Calculated properties

| crystal | symmetry | case | measured | method | remark | result |
|---|---|---|---|---|---|---|
| SnSe | - | sheet, -1% biaxial strain in its plane | - | HSE03 | doubtful: the k-points may have missed a band edge, or a crossing of bands | computed minimum direct band gap 1.020 eV |
| TaSSe | - | 2D sheet, in-plane strain: +1%, biaxial | - | DFT-PBE | - | N(E) within ~0.2 eV of E_F 0.820 states/eV per atom; strain-induced change in total energy 2.833 meV atom⁻¹; mean in-plane stress (σ_xx + σ_yy)/2 (negative in compression) 1.373 N/m |
| In3GaSe2S2 | R3m, No. 160 | - | - | PBEsol+D3(BJ) | - | electron effective mass 0.13 mₑ |
| intermetallic RhCo3 | Pmm2, No. 25 | +3% strain along [001], no Poisson relaxation | - | DFT-PBE | - | N(E) within ~0.2 eV of E_F 1.070 states/eV per atom; average Fermi velocity 2.819 10⁵ m/s; spin polarisation near the Fermi level -38.35 %; largest single-site spin moment (m_max) 1.801 μB; uniaxial stress (+ tensile, − compressive) 9.398 GPa |
| ordered MoS1.25Se0.75 | Cm, No. 8 | biaxially strained by -3.6% in the (100) plane, cell otherwise fixed | - | PBE+D3(BJ) | - | ⟨d_NN⟩ 2.407 Å; shortest S–neighbor distance in the first coordination shell 2.371 Å; maximum distance from S to its first-shell neighbors 2.382 Å |
| ordered SrSe0.25S0.75 | Pm-3m, No. 221 | - | - | DFT-PBEsol | without LO-TO splitting | highest Γ-point phonon frequency 200 cm^-1 |
| TaW2MoSe8 (tantalum tungsten molybdenum selenide) | Pmm2, No. 25 | (010) in-plane biaxial strain of -2% | - | PBE+D3(BJ) | - | computed E_g 0.00 eV |
| SnSSe | - | sheet | - | PW91 | doubtful | CBM depth below vacuum 5.20 eV |
| ZnTe | F-43m | +1% biaxial strain in the (001) plane | - | bond-order (force field) | - | strain-induced change in total energy 1.078 meV atom⁻¹; average in-plane stress (tensile positive) 0.622 GPa |
| ordered Si0.5Sn0.5 | Pm, No. 6 | - | - | DFT (r2SCAN) | doubtful | N(E) within ~0.2 eV of E_F 0.040 states/eV per atom |
| scandium aluminate (ScAlO3) | C2/m, No. 12 | -3% uniaxial deformation along [010] | unstrained ScAlO3 (perovskite, Pnma): density = 4.28 g/cm³ | DFT-PBE | - | cell parameter a 11.12 Å; b-axis lattice constant 2.932 Å; cell length c 6.644 Å; density ρ 3.805 g/cc; ⟨d_NN⟩ 1.916 Å; shortest O–neighbor distance in the first coordination shell 1.816 Å |
| tetragonal lanthanum oxychloride | - | - | - | PBEsol+SOC | - | second-order elastic constant C44 32.79 GPa; Poisson's ratio ν_H in the Hill approximation 0.293; polycrystalline longitudinal sound velocity 4.838 km/s; transverse sound velocity v_t of the polycrystalline aggregate 2.616 km/s; Debye temperature (elastic) 326.3 K |
| Co3NiSi8 (cobalt nickel silicide) | C2/m, No. 12 | - | - | DFT-PBEsol | - | cell parameter a 12.48 Å; b-axis lattice constant 3.764 Å; cell length c 6.519 Å; density ρ 5.070 g/cc; ⟨d_NN⟩ 2.294 Å; β angle of the conventional unit cell 100.1 deg |
| In5AlN6 (indium aluminum nitride) | Cm, No. 8 | under 10 GPa | - | PBE+D4 | - | computed minimum direct band gap 0.397 eV |
| intermetallic Fe8CuNi3 | P-3m1, No. 164 | - | - | EAM (force field) | - | wavenumber of the lowest-lying optical phonon at the Brillouin zone centre (negative if imaginary) 26.81 cm^-1 |
| GaScAl2O6 (gallium scandium aluminum oxide) | Pmma, No. 51 | ordering with Pmma symmetry, 67% of pairs unlike | - | MACE-MPA-0 (machine-learned potential) | - | highest Γ-point phonon frequency of the simulation cell 730.1 cm^-1; energy relative to the ordered Imm2 structure 13.71 meV atom⁻¹ |